First-principles data

1. the gas-phase dissociation AlMe(OAc) → Al(OAc) + CH3: ωB97M-V//ωB97X-D3(BJ) (remark: not checked against measurements) 0 K bond dissociation energy 1.71 eV
2. gas-phase dissociation ZnH(OMe) → Zn(OMe) + H: PBE0-D3(BJ)//ωB97X-D3(BJ) (remark: not checked against measurements) 0 K bond dissociation energy 3.29 eV
3. gas-phase dissociation In(NHMe) → In + NHMe: B2GP-PLYP-D3(BJ)//ωB97X-D3(BJ) (remark: not checked against measurements) 0 K bond dissociation energy 2.75 eV
4. gas-phase dissociation SbCl2(SMe) → SbCl(SMe) + Cl: PBE0-D3(BJ)//ωB97X-D3(BJ) (remark: not checked against measurements) 0 K bond dissociation energy 3.38 eV